Computed values

* interstitial H near the interface of SiO2 on relaxed Si0.25Ge0.75(001), 0.4 Å into the Si0.25Ge0.75 from interface 1, bonded to 2 Si at charge +1, bonded to 1 Si at charge -1: HISS (remark: one site in one model; a metastable level in HSE06; the same calculation in HSE06 missed its lab check) transition level above valence band of Si0.25Ge0.75 (+1/0) 0.90 eV
* formation of SiH3SiH2SiH2* and H* from Si3H8* on the Co/Si-terminated CoSi(100) slab with CO preadsorbed at a surface density of 3.4 nm⁻², lateral cell area: 1.17 nm²: rev-vdW-DF2 (remark: this method missed its lab check on clean surfaces' barriers; the clean surface's value is doubtful) energy of the transition state less that on the clean surface, both relative to the gas 1.00 eV
* HfNBr3* → HfBr3* + N* on the Hf/N-terminated HfN(100) surface: r²SCAN+rVV10//rev-vdW-DF2 (remark: this method puts whole depositions too far uphill) reaction energy (each species adsorbed separately) 2.82 eV
* rhombohedral perovskite AlLaO3, N_O-Si_Al, ground-state structure at each charge state q: r2SCAN (remark: rough, as the host's stress is far from linear; the supercell may bias an open shell's anisotropy; not checked against measurements) slope of the formation energy with tensile biaxial strain in the (001) plane (charge +1, Fermi level at the valence band top) 55 meV/%, slope of the formation energy with tensile strain under uniaxial stress along [100] (charge +1, Fermi level at the valence band top, minimum over orientations) -29 meV/%, slope of the formation energy with tensile strain under uniaxial stress along [100] (charge +1, Fermi level at the valence band top, maximum over orientations) 43 meV/%
* As atom replacing Si at the coincident-lattice interface between tetragonal MoSi2(110) and the (0001) face of Ru, most stable site, one solute atom per 1.24 nm², matched at 7:19 surface cells, rotated by 4.2°, Ru strained by 1.6% and 1.3%: r2SCAN (remark: an idealized interface, with no sites tried inside the Ru) shortest As-Ru distance from the solute 2.43 Å, shortest As-Mo distance from the solute 2.55 Å, shortest As-Si distance from the solute 2.60 Å, Bader charge of the As solute -0.51 e, Voronoi volume of the As solute 14.0 Å³
* reaction Ru(acac)(CO)* → Ru(CO)* + acac* on Al/Ru-terminated RuAl(110), acac: acetylacetonate: rev-vdW-DF2 (remark: this method puts whole depositions too far uphill) reaction energy (each species adsorbed separately) 0.42 eV
* (101) face of α-cristobalite (SiO2) bearing 4.9 single silanols (≡Si–OH) per square nanometre, reaction O-GaMe2* + AcOH → O-GaMe(OAc)* + CH4 (co-reactant's ligand exchange; following O-H* + GaMe3 → O-GaMe2* + CH4; the grafted Ga is bonded to one O and one OH of the surface), lateral cell size 1.63 nm²: RPBE//r²SCAN+rVV10 (remark: not checked against measurements; includes a rearrangement after desorption) desorption energy of the gaseous product -0.48 eV
* the reaction WF6* → WF5* + F* on Si-terminated tetragonal WSi2(112) precovered with 4.8 I per nm², 1.24 nm² cell: harmonic transition-state theory on RPBE//rev-vdW-DF2 (remark: the surface itself rearranges; the layer rearranges into a higher form than its reference, and a lower one may exist; the barrier may be far too high, as the top wasn't joined to the reactant; no saddle, as the path falls straight to the products; may be too fast, as any rise to the separated fragments isn't counted) log10 of the reaction probability per collision from the gas (300 °C, if the layer doesn't block it) -19.3
* the reaction SiCl* → Cl* + Si* on Rh(100): harmonic transition-state theory on optB88-vdW//rev-vdW-DF2 (remark: the same calculation in rev-vdW-DF2 missed its lab check on barriers) log10 of the forward rate constant in s⁻¹ (200 °C) 4.5, log10 of the forward rate constant in s⁻¹ (300 °C) 5.9, log10 of the forward rate constant in s⁻¹ (400 °C) 6.8, log10 of the backward rate constant in s⁻¹ (300 °C, per site at unit coverages) 4.5
* amorphous SiOₓ with x = 1.5 (modelled as Si44O66), reaction Si-O + HCl → Si-Cl + H-O of one molecule with one Si-O bond, at one 1.63 Å bond picked for a low product, with the attacked Si bonded to 4 O, and the leaving O to 2 Si at an angle of 153° to the bond: PBE0-D3(BJ) on r²SCAN+rVV10 geometries (remark: the glass is a bond-switching model) calculated gap of the cell at Γ (before the molecule comes) 4.65 eV, calculated gap of the cell at Γ (with the molecule beside it, before it reacts) 4.67 eV, calculated gap of the cell at Γ (at the transition state) 4.86 eV, calculated gap of the cell at Γ (in the product) 4.63 eV
* non-crystalline Ga-Zn oxide of metal composition Ga:Zn = 1:1, Ga atom (neighbours O at 1.81, 1.86, 1.87 and 1.92 Å; nearest metal Ga at 3.04 Å; 4.73 Å from the defect) at an O vacancy holding one H (charge 0; as H on metal; the missing O was bonded to 1 Ga and 3 Zn; nearest metals Zn at 1.8 Å, Zn at 1.9 Å, Ga at 1.9 Å, Ga at 2.9 Å and Zn at 3.0 Å): LAK on r²SCAN geometries (remark: a learned potential made the glass; it may ionize in a larger cell; this form is never the stable one in HSE06) net s spin on the atom (in its PAW sphere) 0.006 electrons, net p spin on the atom (in its PAW sphere) 0.002 electrons, net d spin on the atom (in its PAW sphere) 0.001 electrons
* luzonite AlGa3As4 (space group P-43m), Pt_i center, ordered alloy: G0W0 from r²SCAN + r²SCAN relaxation energies (remark: a lower state may be missing; spin-orbit coupling matters here, and is left out; less sure for a partly filled d or f shell; not converged with the cell's size; not checked against measurements) transition level above valence band (+1/0) 0.28 eV
* hydrolysis of the Ge-Ge bond in GeH2(GeH3)-GeH3 (a cluster model of germanium) in aqueous solution, direct reaction in pure water with 4 more waters included explicitly, no intermediate adduct: ωB97M-V/SMD//B3LYP-D4 (remark: this method missed its lab check; in ωB97M-V/SMD it lies below a neighboring minimum, so is no barrier from that side) Gibbs energy of the second transition state relative to the separated reactants (H transfer, 25 °C) 159.2 kJ/mol
* baddeleyite (ZrO2), Ge_Zr-Ti_Zr, charge +1, spin 1/2, about C1 symmetry, nucleus: O with 1 Ge at 1.88 Å, 2 Zr at 2.26 to 2.77 Å and 1 Ti at 2.44 Å, 2.3 Å from the atom with the most spin: PBEsol on HSE06 geometries (remark: a lower, rearranged state exists) isotropic ¹⁷O hyperfine coupling a -37.5 MHz, axial ¹⁷O hyperfine coupling b (A∥ = a + 2b) -42.8 MHz, quadrupole coupling eQVzz/h of ¹⁷O 5.60 MHz, net spin on the atom (in its Voronoi cell) 0.280 electrons
* bilayer of GaSe-type Ga2SSe (Se-Ga-Ga-S from the bottom) on ZrS2 in AbC CbbC stacking, site letters run upward, cations lowercase and anions uppercase, layers constrained to equal in-plane lattice constants: r²SCAN+rVV10 (remark: not checked against measurements) energy relative to AbC AccA stacking 68.55 meV per unit cell, interlayer spacing between the facing atomic planes 3.716 Å, electrostatic potential step (vacuum above minus below) -65.0 mV
* reaction 2 Ni(dmap)2(g) + 13 Al(CH3)2Cl(g) → Ni2Al3(s) + 7/2 Al(dmap)(CH3)2(g) + 1/2 Al(dmap)Cl2(g) + 6 Al(CH3)Cl2(g) + 13/2 C2H2(g) + 13 H2(g), dmap: 1-dimethylamino-2-propoxide: optB88-vdW//rev-vdW-DF2 (remark: this method missed its lab check, putting depositions too far uphill) electronic reaction energy 10.44 eV, reaction free energy with each gas at 1 bar (200 °C) 0.82 eV, reaction free energy with each gas at 1 bar (300 °C) -0.67 eV, reaction free energy with each gas at 1 bar (400 °C) -2.21 eV